rev-vdW-DF2 run on reaction Ir(C2H4)2(acac)* → Ir(CH3C(O)CC(CH3)O)(C2H4)2* + H* on Ir(111) precovered with 15.5 Zn per nm², 1.61 nm² cell, acac: acetylacetonate (remark: this method missed its lab check on clean surfaces' barriers; the barrier may be far too high, as the path may not begin at the reactant's lowest pose; it binds differently on the clean surface) finished: ΔE_a,app (covered − clean), with gas-phase reference states = 2.53 eV
ωB97X-D3(BJ) run on post-abstraction complex for WOF4 + GeH3 → WOF3 + GeH3F (gas phase), doublet state finished: S_rel (298 K, 1 bar, separated reactants as zero) = -125.3 J/(mol K), Σq_Hirshfeld (atoms of reactant 1) = -0.39 e, α minus β electron population on the first reactant's atoms = 0.99
hybrid DFT (HSE06) run on wurtzite zinc oxide (No. 186), substitutional Pd on the Zn site, charge-state-specific ground-state geometry (remark: not checked against measurements) finished: ΔE_f (q = 0) at a hydrostatic volume change ΔV/V_0 = -1.5% = 73 meV, ΔE_f (q = 0) at a hydrostatic volume change ΔV/V_0 = +1.5% = -72 meV, change in defect formation energy at -2% biaxial strain in the (001) plane for charge state 0 = 165 meV, change in defect formation energy at +2% biaxial strain in the (001) plane for charge state 0 = -181 meV, change in defect formation energy at -1% strain under uniaxial stress along [100] for charge state 0, most favorable orientation = 6 meV, change in defect formation energy at +1% strain under uniaxial stress along [100] for charge state 0, most favorable orientation = -56 meV
r2SCAN+rVV10 run on H-covered AlN(000-1), reaction AlCH3(g) → AlCH3* (adsorption of a growth species), 3/4-monolayer H on the top-layer atoms, 1.00 nm² in-plane cell (remark: includes a rearrangement of the surface; charges from the smooth valence density) finished: Bader charge of the adsorbed Al atom = 0.92 e, Bader charge of the adsorbed C atom = -0.64 e
DFT (r2SCAN) run on TiN (Fm-3m), ordered alloy with C on 1 of 8 N sites, neutral Ti8N7C cell of symmetry Fm-3m, in tension along [100], other stresses relaxed finished: dilatation at 1% applied strain in tension = 0.6 %, dilatation at 2.5% applied strain in tension = 1.6 %, dilatation at 5% applied strain in tension = 3.3 %, dilatation at 7.5% applied strain in tension = 4.9 %, dilatation at 10% applied strain in tension = 6.6 %, dilatation at 12.5% applied strain in tension = 8.3 %
HSE06 on r2SCAN geometries run on a-In–Ga–Zn–O with cation ratio In:Ga:Zn = 1:1:2, O atom (bonded to 2 Ga and 1 Zn; 3.10 Å from the defect) at an O vacancy (charge +2; the missing O was bonded to 4 Zn; nearest metals Zn at 2.2 Å, Zn at 2.5 Å, Zn at 2.6 Å, Ga at 3.3 Å and Ga at 3.6 Å) (remark: such values missed their lab check; a learned potential made the glass) finished: C_Q (e²qQ/h) of ¹⁷O = 5.63 MHz
TASK run on Na_i point defect near the interface of a-Al2O3 on a-InGa3Zn2O8, 1.5 Å into the amorphous InGa3Zn2O8 from interface 2, bonded to 5 O + 1 Zn at charge +1 (remark: one site in one model; shallow levels aren't counted; includes a wider rearrangement of the stack; the defect moves or rebonds away from this site) finished: stable charge state across the a-InGa3Zn2O8 band gap = 1 e
DD-PBE0 on HSE06 geometries run on hafnon (hafnium silicate), substitutional Fe on the Hf site, charge 0, spin 3, about C1 symmetry, nucleus: O with 1 Si at 1.63 Å, 1 Fe at 2.11 Å and 1 Hf at 2.26 Å, 2.11 Å from the atom with the most spin (remark: the ground state is unsure; the sign means little, as η is near 1) finished: ¹⁷O quadrupolar coupling constant C_Q = 3.34 MHz
DD-PBE0 on HSE06 geometries run on zinc-blende gallium arsenide, substitutional Au on the Ga site, charge 0, spin 1, about C3v symmetry, nucleus: As with 3 Ga at 2.43 to 2.46 Å and 1 Au at 2.53 Å, 2.53 Å from the atom with the most spin, mean of 3 alike (remark: the ground state is unsure; sensitive to the k-mesh) finished: integrated spin magnetization in the atom's Voronoi volume = 0.231 electrons
optB88-vdW//rev-vdW-DF2 run on the reaction SiH2I2* → SiHI2* + H* on Si-terminated C54-TiSi2(111) precovered with 10.3 Cl per nm², 1.36 nm² cell (remark: the same calculation in rev-vdW-DF2 missed its lab check on clean surfaces' barriers; the layer has a lower arrangement that the search missed; the surface itself rearranges; counts from the reactant's rearranged layer; may include a further rebuilding of the surface; the barrier may be too low, as DFT didn't follow the whole path) finished: apparent activation barrier, referenced to the gas-phase reactant = 1.02 eV
RPBE run on Au diffusion along the Σ5 (210)[001] symmetric tilt grain boundary in fcc Rh (remark: the same calculation in r2SCAN missed its lab check) finished: substitutional gold energy relative to the most stable gold state there = 0.00 eV, energy difference between the substitutional Au–vacancy pair on Rh sites and the most stable state of Au there = 0.91 eV, energy of the Au interstitial/interstitialcy relative to the lowest-energy Au configuration there = 1.09 eV
r2SCAN+rVV10 run on (-111)-oriented monoclinic ZrO2 after surface hydroxylation (4.5 × 10¹⁴ OH/cm² in bridging sites), N atom (bonded to 2 C and Hf; one of 2 alike) of intact adsorbed Hf(NEtMe)4, 0.75 nm⁻² coverage (remark: at best metastable, as a reacted form is lower; a bond of the surface opens) finished: shortest N–C bond length = 1.45 Å, longest N-C bond distance = 1.46 Å, N-Hf bond distance = 2.08 Å, z coordinate relative to the highest non-hydrogen atom of the slab without adsorbate = 3.6 Å
TASK on r2SCAN geometries run on α-Ga2O3:W (R-3c) with W_Ga on 6.25% of Ga sites, 2.6×10²¹ cm⁻³, periodically doped with neutral impurities, r2SCAN cell parameters from before doping, excluding SOC (remark: not checked against measurements) finished: CB velocity ratio (doped/undoped, corrected for zone folding, at the E_F expected for 1 e⁻ per dopant) = 0.97, retained spectral weight (unfolded conduction band, at the level for 1 electron/dopant) = 92 %, W character of the conduction band at the Fermi level corresponding to one electron per dopant = 3.3 %, host CB weight on the substitution site before doping (at E_F for one electron per dopant) = 3.3 %
HSE06-D3(BJ)//r2SCAN+rVV10 run on clean (110) facet of GaSb, etch step *SbH + HF(g) → F (on 1 Ga) + *SbH-H (HF splitting its H-F bond; once the site has reacted with 1 HF), cell area 1.58 nm² (remark: not checked against measurements) finished: reaction barrier measured from the adsorbed initial state = 1.15 eV, TS energy relative to isolated reactants = 0.53 eV, reverse activation energy = 0.48 eV
DFT (r2SCAN) run on sinoite (disilicon dinitride oxide), substitutional C on the N site next to a N antisite on the O site, in the q = +2 charge state (remark: such values missed their lab check; the frozen core may make Si's shifts 10 to 20% too large) finished: Si 2p E_B(defective) − E_B(pristine) in the initial-state picture for an atom 1.7 Å from the defect centre = 1.45 eV, initial-state ΔE_B(Si 2p), defective minus perfect crystal, for a single atom 2.4 Å from the defect centre (lower signed value of 2 site types there) = 1.44 eV, initial-state Si 2p core-level binding energy shift relative to the pristine crystal for an atom 2.4 Å from the defect center (higher value of 2 inequivalent site types at that distance) = 1.52 eV, Si 2p E_B(defective) − E_B(pristine) in the initial-state picture for an atom 3.4 Å from the defect centre = 2.42 eV, Si 2p E_B(defective) − E_B(pristine) in the initial-state picture for an atom 3.6 Å from the defect centre = 1.09 eV, Si 2p E_B(defective) − E_B(pristine) in the initial-state picture for an atom 3.8 Å from the defect centre = 1.48 eV
transition-state theory on HSE06-D3(BJ)//r2SCAN+rVV10 run on clean InP(111)A-(2×2) surface, reaction AsH3(g) → AsH2* + H* (dissociative adsorption; AsH2 goes to the In atom and H to the P atom) at two bonded surface atoms (bare In and bare P), 1.80 nm² supercell (remark: r2SCAN+rVV10 missed its lab check on barriers) finished: log10 of the reaction rate per free site in s⁻¹ from the gas at 1 Torr and 400 °C = -0.3, log10 of the reaction rate per free site in s⁻¹ from the gas at 1 Torr and 550 °C = 0.3, log10 of the reaction rate per free site in s⁻¹ from the gas at 1 Torr and 700 °C = 0.7, log10 of the surface reaction rate constant in s⁻¹, starting from the adsorbed state, at 400 °C = 6.1, log10 of the surface reaction rate constant in s⁻¹, starting from the adsorbed state, at 550 °C = 7.2, log10 of the surface reaction rate constant in s⁻¹, starting from the adsorbed state, at 700 °C = 8.0
rev-vdW-DF2 run on the reaction Al(CH3CH(CH2)CH3)3I* + Cu* → Al(CH3CH(CH2)CH3)2I* + Cu(CH3CH(CH2)CH3)* on Al/Cu-terminated η2-CuAl(001) (axes b < c < a) (remark: this method missed its lab check; DFT didn't follow the whole path) finished: E_a relative to separately adsorbed reactants = 0.43 eV
PW6B95-D3(BJ)//ωB97X-D3(BJ) run on the gas-phase oxidative addition Ir(CH2CHCH2)(CO)3 + H2O → IrH(CH2CHCH2)(OH)(CO)3 (remark: the same calculation in ωB97M-V missed its lab check on transition metals' reaction enthalpies) finished: ΔH_rxn at 298 K = 76.8 kJ mol⁻¹
DFT (r2SCAN) run on HfO2 (Pca21), polar orthorhombic structure, axes b < c < a, in shear on (001) along [010], other stresses relaxed finished: ΔV/V_0 at shear strain γ = 1.4% = 0.0 %, ΔV/V_0 at shear strain γ = 3.5% = 0.0 %, ΔV/V_0 at shear strain γ = 7% = 0.1 %, ΔV/V_0 at shear strain γ = 8.8% = 0.3 %, ΔV/V_0 at shear strain γ = 10.5% = 0.4 %, ΔV/V_0 at shear strain γ = 10.9% = 0.5 %
ωB97X-D3(BJ) run on the gas-phase ligand exchange SiHBr3 + AlH3 → SiH2Br2 + AlH2Br finished: reacting Si-Br bond length in reactant 1 = 2.19 Å, MBO(Si–Br) for the reacting bond in the first reactant = 1.22, first reactant's Hirshfeld charge on silicon = 0.28 e, R_Al–H (reacting bond in reactant 2) = 1.59 Å, Al–H Mayer bond order in the second reactant (reacting bond) = 0.95, charge on the aluminum centre in the second reactant by Hirshfeld partitioning = 0.49 e
RPBE on r2SCAN geometries run on tetragonal TiTaN2 (No. 141), substitutional vanadium on the Ta site, ordered phase of the alloy (remark: not checked against measurements) finished: dissolution energy of V with elemental bulk V and Ta as reference states = -0.12 eV
r2SCAN+rVV10 run on Ca-Hf co-doped h-BN-like GaN (8.33% Ca, 8.33% Hf of cation sites), constrained to be planar, epitaxially strained to the (0001) plane of the wurtzite phase at +2% biaxial strain, single Ga40Ca4Hf4N48 SQS finished: cell volume divided by the number of cation sites = 23.10 Å³, unit-cell c/a ratio = 1.448, σ_in-plane, mean (+ tensile, − compressive) = -8.5 GPa
DFT (r2SCAN) run on cubic La2O3 (Ia-3), interstitial Ti (remark: the spin is unsure; a lower state may be missing) finished: no. of unpaired e⁻ (charge +4) = 0.0, no. of unpaired e⁻ (charge +3) = 1, no. of unpaired e⁻ (charge +2) = 2, no. of unpaired e⁻ (charge +1) = 3, no. of unpaired e⁻ (charge 0) = 2, m_loc(Ti), q = +3, PAW-sphere projection = 0.71 Bohr magnetons
DD-r2SCAN run on bixbyite scandium oxide, substitutional Al on the Sc site next to an O monovacancy, charge-state-specific ground-state geometry (remark: the supercell may bias an open shell's anisotropy; not checked against measurements) finished: lowest (most negative or least positive) strain derivative of the formation energy among defect orientations, (001) biaxial tension, charge state +1, Fermi level at the valence band maximum = 68 meV/%, (dE_f/dε_∥)_max over orientations, (001) biaxial strain, tension positive, q = +1, E_F = E_VBM = 120 meV/%, rate of change of the formation energy with uniaxial-stress tensile strain along [110], q = +1, Fermi energy at the valence band edge, lowest value over orientations = 17 meV/%, maximum strain derivative of the defect formation energy over orientations, uniaxial tension along [110], charge state +1, Fermi level at the VBM = 69 meV/%
DFT (r2SCAN) run on amorphous indium zinc oxide with an atomic In:Zn ratio of 1:1, Zn atom (bonded to 6 O at 2.05 to 2.25 Å), defect-free quenched configuration #6 (remark: such values missed their lab check; a learned potential made the glass) finished: C_Q (e²qQ/h) of ⁶⁷Zn = -7.4 MHz, η_Q = 0.76
DFT-PBEsol run on Y-substituted anatase TiO2 with 2 Y on the Ti sublattice and 1 vacancy on the O sublattice per 24 f.u., lowest-energy arrangement found, relaxed stress-free, SG Pm, a ≤ b per the ideal anatase lattice, single domain at 0 K with strain fixed (remark: the same calculation in r2SCAN+rVV10 missed its lab check; functionals disagree over twofold along one direction; the cell is polar, so this may be a frozen ferroelectric's response) finished: mean static relative permittivity = 48.2, static k-value in the a direction = 58.7, ε_b(0) = 58.8, zero-frequency relative permittivity for E ∥ c = 27.0
r2SCAN ΔSCF on r2SCAN+rVV10 geometries run on am-Al2O3 with a surface F concentration of 7.2 at./nm², F atom (in a molecule with no bond to the surface; bonded to Cl; one of 2 alike) of intact adsorbed ClF3, 0.90 nm⁻² coverage (remark: not checked against measurements; one small patch, and a learned potential made the glass; the surface is metastable, as it has a lower form; partly dissociated, with a bond stretched by over 18%; a bond of the surface opens; less sure, as electrons probably drifted into a level that the hole pulls down) finished: core-level F 1s binding-energy shift relative to F bonded to Cl in gaseous ClF3, a mean over 2 such atoms = 0.45 eV, final-state effect on the F 1s BE shift, referenced to F bonded to Cl in the gas-phase ClF3 molecule (average of 2 such atoms) = -1.35 eV
r2SCAN+rVV10 run on alpha-cristobalite SiO2 (101) surface carrying 4.9 × 10¹⁴ single silanols/cm², band of the antisymmetric Si-O stretch of O bonded to two Si (one mode per cell) at the reacting site before the step O-SiMe3* + BCl3 → O-BCl2* + SiMe3Cl (earlier: SiMe3(NMe2) binds at O-H and loses NMe2 as HNMe2), 1.6 nm² surface cell (remark: not checked against measurements) finished: I_IR per cell (E ⊥ surface) = 390 km/mol
r2SCAN+rVV10 run on clean (100) facet of the cubic polymorph of TaN (distorted structure), surface Ta atom (bonded to 5 N, and to O of the adsorbate; 0.5 Å below the adsorbate-free surface's top heavy atom) beside reacted SOCl2 (split into OS (on Ta) and 2 × Cl (on Ta)), 0.65 nm⁻² coverage (remark: the thin slab distorts; the surface is metastable, as it has a lower form; other products may be lower) finished: shortest Ta–N bond length = 2.18 Å, longest Ta-N bond distance = 2.34 Å, Ta–O bond length to the adsorbate = 1.95 Å
DFT (r2SCAN) run on a-In–Ga–Zn–O with cation ratio In:Ga:Zn = 2:1:3, Ga atom (bonded to 5 O; 2.91 Å from the defect) at an O vacancy (charge 0; the missing O was bonded to 2 In and 1 Zn; nearest metals Zn at 1.3 Å, In at 2.1 Å, In at 2.2 Å, Ga at 2.9 Å and Ga at 3.0 Å) (remark: not checked against measurements; a learned potential made the glass; with the core hole its sign may differ) finished: initial-state Ga 1s binding energy relative to the average for gallium in the defect-free film = 0.34 eV, Ga 1s BE shift (initial state only, same atom, defective minus pristine) = -0.02 eV
RPBE//rev-vdW-DF2 run on SiH2Cl2* → SiHCl2* + H* on I-precovered, Si-terminated Mo3Si(110) (5.9 I/nm²), supercell area of 1.35 nm² (remark: an adsorbed state may be short-lived; the reactant is unbound in this method, so this means little) finished: transition-state energy relative to the adsorbed reactant = 2.02 eV
hybrid DFT (HSE06) run on Fe on Ga's site with added H near the interface of Si3N4 on the polar faces of GaN, Si3N4/GaN interface 1, gallium-polar (0001) orientation of the GaN, 3.2 Å into the GaN (remark: one site in one model; its depth differs with its charge; this method missed its lab check) finished: isotropic 57Fe hyperfine splitting constant of the atom bearing the most spin density, in the -1 charge state = -35.4 MHz